Q: What does r2SCAN+rVV10 give for As3 Bi1 Sb2 Y6 [C2/m]?
A: The electronic density of states at the Fermi level N(EF) is 0.12 per eV per atom.

Task: estimate the r2SCAN meta-GGA result for lanthanum platinum antimonide (La2Pt6Sb) [C2/m].
Answer: electronic density of states at the Fermi level N(EF) 0.39 per eV per atom

Q: What does r2SCAN+U give for barium lanthanum iron oxide (BaLaFe2O6) [Fm-3m]?
A: The electronic density of states at the Fermi level N(EF) is 0.12 per eV per atom.

Q: What does r2SCAN meta-GGA give for the Y-Ir-Pd compound Y3Ir2Pd [Cmmm]?
A: The electronic density of states at the Fermi level N(EF) is 0.38 per eV per atom.